Computed values

compound  space group  case  theory  result
Y2C3  I-43d  +1.6% uniaxial strain along [001]  DFT (r2SCAN)  D(E) averaged from about 0.4 eV below to about 0.4 eV above E<sub>F</sub> 0.338 states/eV per atom; strain energy per atom 2.411 meV/atom; tension-positive uniaxial stress 3.480 GPa
Ga5Al3N6As2  Cm  -  DFT (PBEsol)  E<sub>form</sub> -0.55 eV/atom
SnGePb<sub>4</sub>  No. 156  -  PET-OMAD-S (machine-learned potential)  stiffness matrix element C44 10.25 GPa; Poisson's ratio (Voigt–Reuss–Hill average) 0.358; polycrystalline P-wave velocity 2.449 km s⁻¹; polycrystalline transverse sound velocity 1.150 km s⁻¹; Debye temperature from elastic constants 115.8 K
Pd<sub>2</sub>GdSi<sub>2</sub>  No. 139  -3% uniaxial strain parallel to [001]  hybrid DFT (HSE06)  D(E) averaged from about 0.2 eV below to about 0.2 eV above E<sub>F</sub> 0.330 states/eV per atom; electron spin polarization in an energy window around E<sub>F</sub> -2.59 %; largest on-site spin moment 7.097 Bohr magnetons